DFT results

MoNiPt2 (space group I4/mmm)
functional: DFT (r2SCAN)
average Bader volume of Mo: 12.6 Å3
average Bader volume of Ni: 10.7 Å3
average Bader volume of Pt: 16.5 Å3

Ag2ZrSe2S (space group C2/m)
functional: hybrid DFT (HSE06)
computed energy band gap: 1.5 eV

Np2YNa3S6 (space group C2/m, no. 12)
functional: DFT (r2SCAN)
Y 4d PDOS per atom integrated over occupied states: 1.7
Np 6d PDOS per atom integrated over occupied states: 2.0
Np 5f PDOS per atom integrated over occupied states: 4.2
occupied Np 5f band center relative to the valence band maximum: -0.73 eV
S 3p PDOS per atom integrated over occupied states: 4.8
occupied S 3p band center relative to the valence band maximum: -3.35 eV

PtRhZr (space group P63/mmc, no. 194)
functional: DFT (r2SCAN)
shear modulus of elasticity: 46.8 GPa
Young modulus: 131 GPa
Poisson's coefficient ν: 0.40
mass per unit volume: 13 g cm⁻³
K: 210 GPa
universal elastic anisotropy (AU): 2.0

Ni4Zr3As4 (space group Pm, no. 6)
functional: DFT (r2SCAN)
elastic tensor component C44: 79.7 GPa
elastic tensor component C55: 55.0 GPa
elastic tensor component C66: 75.9 GPa
elastic tensor component C15: -3.3 GPa
elastic tensor component C25: -2.7 GPa
elastic tensor component C35: -12.5 GPa

TiV2Mo (space group P4/mmm)
functional: DFT (r2SCAN)
spectral reflectance R(λ) at 450 nm: 54 %
spectral reflectance R(λ) at 550 nm: 56 %
spectral reflectance R(λ) at 633 nm: 58 %
spectral reflectance R(λ) at 650 nm: 58 %

CuRh2Ti (space group P4/mmm, no. 123)
functional: DFT (r2SCAN)
⟨q_Bader⟩(Ti): 1.53 e
⟨q_Bader⟩(Rh): -0.74 e
⟨q_Bader⟩(Cu): -0.06 e

ZnZr2Mg2 (space group I4/mmm, no. 139)
functional: DFT (r2SCAN)
Zr 4d PDOS per atom integrated over occupied states: 3.5
centroid of the occupied Zr 4d PDOS (EF = 0): -1.34 eV
Zn 3d PDOS per atom integrated over occupied states: 9.9
centroid of the occupied Zn 3d PDOS (EF = 0): -7.17 eV